{"compound": "Si3N4 on polar-face GaN", "system": "N atom (bonded to 4 Si at 1.78 to 1.96 Å; 2.1 Å from the defect's centre; 4.1 Å into the amorphous Si3N4 from the interface at the N face (000-1) of GaN) at an N vacancy (charge +3; 4.0 Å into the amorphous Si3N4 from the interface at the N face (000-1) of GaN) in a stack", "method": "HSE06", "remark": "one small model of the interface", "q_N (IAO, ground state) [e]": -1.03}
{"compound": "Al2O3 on (0001) Al0.25Ga0.75N", "system": "N atom (bonded to 3 Ga at 1.86 to 1.88 Å; 0.0 Å from the defect's centre; 1.0 Å into the Al0.25Ga0.75N from the interface at the N face (000-1) of Al0.25Ga0.75N) at an N dangling bond (backed by three Ga) (charge -1; 1.0 Å into the Al0.25Ga0.75N from the interface at the N face (000-1) of Al0.25Ga0.75N) in a stack", "method": "HSE06", "remark": "one small model of the interface; the glass has partly ordered", "q_N (IAO, ground state) [e]": -0.91}